We ran HISS + transition-state theory with a kT/h prefactor on near-interface trivalent silicon (two Si back bonds, one O back bond), Hf0.5Zr0.5O2/SiO2 bilayer on Si(001) (0.6 Å into the Si from interface 1, the upper (001) face of Si against SiO2, total charge 0, reaction: Si• + H2 → Si-H + H) (remark: one path at one site in one model; the released atom ends up bonded, not free; the same calculation in HSE06 missed its lab check) and found that its log10 of the zero-point-corrected forward rate per second (at 125 °C) is 1.5, its log10 of the zero-point-corrected forward rate per second (at 400 °C) is 6.4, its log10 of the zero-point-corrected reverse rate per second (at 125 °C) is 3.9 and its log10 of the zero-point-corrected reverse rate per second (at 400 °C) is 7.8.

We ran r2SCAN ΔSCF on r2SCAN+rVV10 geometries on a surface Hf atom (bonded to 6 O, and to F of the adsorbate; 3.1 Å below the adsorbate-free surface's top heavy atom) beside intact adsorbed WF6 on amorphous HfO2 with 6.7 OH per nm² (coverage 0.84 per nm²) (remark: its lab check passed, but had no case like this; one small patch, and a learned potential made the glass; partly dissociated, with a bond stretched by over 18%; its calibration, in a metal, may not carry over; a bond of the surface opens; less sure for a transition metal in a compound) and found that its core-level Hf 4f7/2 binding energy (from the vacuum level of the adsorbate-free surface, calibrated to one measured line) is 21.26 eV.